First-principles data

- diamond cubic silicon, Pt$_\text{Si}$–Ge$_\text{Si}$, total magnetic moment 0 μB for q = 0 and 1 μB for q = -1: DFT (r2SCAN) (remark: the spin is unsure; the pair isn't bound at some charges; other motions may carry the capture; the carrier changes its orbital on the way; such barriers missed their lab check, and real ones can be far lower) Marcus hole-capture barrier, q = -1 0.83 eV
- Pd(111) (clean surface), surface Pd atom (bonded to 9 Pd, and to N of the adsorbate; 0.1 Å above the adsorbate-free surface's top heavy atom) beside reacted SiH(NMe2)3 (split into C6H18N3Si (on Pd) and H (on Pd)), adsorbed at an areal density of 0.95/nm²: r2SCAN+rVV10 (remark: other products may be lower) minimum bond distance r$_{min}$(Pd–Pd) 2.73 Å, longest Pd-Pd bond distance 2.86 Å, Pd–N bond length to the adsorbate 2.22 Å
- the reaction Si2H6* → 2 SiH3* on Si-terminated TaSi2(10-12) precovered with 9.2 Cl per nm², 1.53 nm² cell: RPBE//rev-vdW-DF2 (remark: the layer has a lower arrangement that the search missed; the surface itself rearranges; counts from the reactant's rearranged layer; the top may be too high, as its layer is in a higher form than the reactant's; may include a further rebuilding of the surface; the layer is metastable; only an estimate, as no saddle converged) E$_{a}$,app (from the gas-phase reactant) 3.91 eV
- splitting of AlH(CH$_{3}$)$_{2}$* into AlH(CH$_{3}$)* and CH$_{3}$* on the aluminum-terminated (110) face of Al$_{3}$Ti already carrying 15.0 adsorbed fluorine atoms per square nanometer, cell cross-section 1.4 nm^2: RPBE//rev-vdW-DF2 (remark: the layer has a lower arrangement that the search missed; the barrier may be too high, as the path starts above the reactants' lowest state; the saddle has no imaginary mode on a rigid slab; the surface itself rearranges; the layer rearranges into a higher form than its reference, and a lower one may exist; may include a further rebuilding of the surface; the saddle is mainly another motion than the bond's breaking; it binds differently on the clean surface; the clean surface's value is doubtful) change in transition-state energy from the clean surface, with both energies relative to the gas 2.24 eV
- zincblende indium phosphide [F$\bar{4}$3m, No. 216], V$_\text{P}$–C$_\text{P}$, most stable geometry for each charge state: hybrid DFT (HSE06) lowest eigenvalue of the elastic dipole tensor in charge state 0 (positive for lattice expansion) -18.5 eV, intermediate principal elastic dipole component, charge 0 (sign convention: positive = expansive) -11.9 eV, elastic dipole tensor, max. principal value (q = 0, > 0 for expansion) -8.7 eV
- amorphous Al2SiO5, reaction Al-O + H2 → Al-H + H-O of one molecule with one Al-O bond, at one 1.74 Å bond picked as typical, with the attacked Al bonded to 4 O, and the leaving O to 3 Al at angles of 100° and 129° to the bond: rev-vdW-DF2 on r2SCAN+rVV10 geometries (remark: barely checked against measurements; a learned potential made the glass; other bonds change too; probably about 0.2 eV too low, to judge by coupled cluster on molecules; the search is unsure in glasses with a metal; the attacked bond doesn't fully break; a higher saddle may lie on the way) saddle-point energy (isolated molecule + pristine glass taken as zero) 2.54 eV, activation energy relative to the molecule's lowest-energy state next to the bond 1.35 eV
- amorphous Al2O3 between Mo(110) electrodes with 6.2 more O per nm², Al atom (bonded to 5 O at 1.79 to 2.01 Å and 1 Cl at 2.49 Å; bonded to the added Cl; 3.5 Å into the amorphous Al2O3 from the electrode's outer plane) at interstitial Cl (2.2 Å into the amorphous Al2O3 from the electrode's outer plane) in a stack: DFT (r2SCAN) (remark: one small model of the interface; the stack has a lower, rebuilt form; includes a wider rearrangement of the stack) Al Bader charge (ground state) 2.59 e, on-site electron population difference, core-hole state minus ground state, in bands within ~1 eV of E$_{F}$ 0.05
- α-cristobalite SiO$_{2}$(101) slab with 4.9 single Si–OH groups per square nanometer of surface, reaction O-SiH2(NHtBu)* + MeOH → O-SiH2(OMe)* + tBuNH2 (co-reactant's ligand exchange; following O-H* + SiH2(NHtBu)2 → O-SiH2(NHtBu)* + tBuNH2; the grafted Si is bonded to one O of the surface), slab area 1.63 nm² per cell: HSE06-D3(BJ)//r2SCAN+rVV10 with a ωB97M-V cluster correction (remark: r2SCAN+rVV10 missed its lab check on barriers; a higher saddle may lie on the way; the saddle covers only part of the step) energy barrier relative to the adsorbed reactants 0.71 eV, transition-state energy relative to the separated reactants -0.11 eV, maximum rise in energy from any state to a later one on the full reaction and desorption profile 0.71 eV
- aqueous reaction with reactants HCl and Si(OH)$_{3}$(OGeF$_{3}$) and products Si(OH)$_{4}$ and GeF$_{3}$Cl, solutes in molecular (undissociated) form, 1 M in pure water, implicit solvation only: DLPNO-CCSD(T)/CBS//B3LYP-D4 plus ωB97M-V/SMD solvation (remark: checked against only a few measurements) free energy of reaction ΔG$_{r}$ (T = 25 °C) -17.4 kJ mol⁻¹
- reaction MoHCp2* → MoH(Cp)* + (Cp)* on Mo/Si-terminated tetragonal MoSi2(110): rev-vdW-DF2 (remark: this method puts whole depositions too far uphill) ΔE$_{rxn}$ (species adsorbed separately) -0.74 eV
- HfSiO$_{4}$ in the amorphous state, reaction Si-O + NH3 → Si-NH2 + H-O of one molecule with one Si-O bond, avg. over 3 typical bond sites: rev-vdW-DF2 on r2SCAN+rVV10 geometries (remark: the same calculation in r2SCAN+rVV10 missed its lab check on reaction energies; a learned potential made the glass; the search is unsure in glasses with a metal; at some sites the attacked bond doesn't fully break; at some sites the search may have missed a lower form) overall reaction energy from the free gas molecule and guest-free glass to the product (negative if downhill) 0.22 eV
- amorphous indium-gallium oxide (1:2 In:Ga), Ga atom (bonded to 6 O; 3.80 Å from the defect) at interstitial H (charge -1; as a hydroxyl; nearest metals Ga at 2.3 Å, Ga at 2.5 Å, Ga at 2.5 Å, Ga at 2.6 Å and In at 3.0 Å): DFT (r2SCAN) (remark: not checked against measurements; a learned potential made the glass; metals trap two of the electrons, and in HSE06 such forms are almost never as stable as charge +1; includes a lasting rearrangement of the glass; without the cell's charged background, about 0.2 eV higher per unit of positive charge; with the core hole its sign may differ) initial-state Ga 1s core-level shift (CLS) from the mean Ga binding energy in the defect-free film -0.46 eV, initial-state Ga 1s core-level binding energy shift relative to the same atom in the defect-free structure -0.19 eV